| crystal | space group | system | method | result |
|---|---|---|---|---|
| Cd6 Mg1 Te7 | Imm2, orthorhombic | - | r2SCAN | length of lattice vector a 4.633 angstrom; b-axis length 32.39 angstrom; lattice parameter c 6.536 angstrom |
| As3 W1 Y1 | P2_1/m, monoclinic | - | r2SCAN | length of lattice vector a 7.364 angstrom; b-axis length 4.278 angstrom; lattice parameter c 10.06 angstrom; density ρ 5.481 g/cm3; average nearest-neighbor distance ⟨dNN⟩ 2.497 angstrom; conventional unit cell angle β 108.0 deg |
| ordered Mg0.25Hg0.75Te | Pmn2_1, orthorhombic | - | HSE06 | length of lattice vector a 9.236 angstrom; b-axis length 7.993 angstrom; lattice parameter c 7.578 angstrom |
| Al2 Cu1 Pt3 | P4/mmm, tetragonal | substitutional zinc on the copper site (Zn_Cu), 1 in 4 | r2SCAN | length of lattice vector a 2.842 angstrom; lattice parameter c 10.46 angstrom; avg. dopant–NN distance (12 neighbors) 2.752 angstrom; volume change per atom 0.496 % |
| ordered Ta0.8Nb0.2Ir | P4/mmm, tetragonal | - | r2SCAN | length of lattice vector a 2.868 angstrom; lattice parameter c 19.26 angstrom |
| ordered SiS0.5Se1.5 | Cm, monoclinic | substitutional antimony on the silicon site (Sb_Si), 12.5% Sb | r²SCAN+D3(BJ) | length of lattice vector a 11.52 angstrom; b-axis length 5.871 angstrom; lattice parameter c 5.614 angstrom; avg. dopant–NN distance (4 neighbors) 2.606 angstrom; volume change per atom 2.301 % |
| Hf1 N4 Ta1 Zr2 | P3m1, trigonal | - | r2SCAN | length of lattice vector a 3.111 angstrom; lattice parameter c 11.01 angstrom |
| Fr1 Hg1 Li1 Se2 | I-4m2, tetragonal | - | r2SCAN | length of lattice vector a 4.441 angstrom; lattice parameter c 15.02 angstrom |